At the PBEsol level, O diffusion along the Σ5 (310)[001] symmetric tilt grain boundary in fcc Cu (remark: the same calculation in r2SCAN missed its lab check) shows a diffusion activation energy along [001], including any defect formation of 0.32 eV, a diffusion activation energy along [1-30], including any defect formation of 0.71 eV, a change in diffusion activation energy from bulk to boundary (direction of lowest activation energy) of -0.26 eV and an Ea,gb(min) − Ea,bulk + ΔE_seg of -1.30 eV.
According to PBEsol, Mo self-diffusion along the Σ17 (530)[001] symmetric tilt grain boundary in bcc Mo (remark: the same calculation in r2SCAN missed its lab check) has a diffusion activation energy along [001], including any defect formation of 2.30 eV and a diffusion activation energy along [3-50], including any defect formation of 2.51 eV.
At the PBEsol level, hydrogen grain-boundary diffusion along the CSL Σ5 (310)[001] symmetric tilt boundary in face-centred cubic rhodium (remark: the same calculation in r2SCAN missed its lab check) shows a diffusion activation energy along [001], including any defect formation of 0.18 eV, a diffusion activation energy along [1-30], including any defect formation of 0.11 eV, a change in diffusion activation energy from bulk to boundary (direction of lowest activation energy) of -0.38 eV and an Ea,gb(min) − Ea,bulk + ΔE_seg of -0.73 eV.
According to RPBE, O diffusion along the (10-12)[1-210] symmetric tilt grain boundary in hcp Ru (remark: the same calculation in r2SCAN missed its lab check) has a diffusion activation energy along [1-210], including any defect formation of 0.77 eV, a diffusion activation energy along [10-1-1], including any defect formation of 2.20 eV, a change in diffusion activation energy from bulk to boundary (direction of lowest activation energy) of -0.21 eV and an Ea,gb(min) − Ea,bulk + ΔE_seg of -1.40 eV.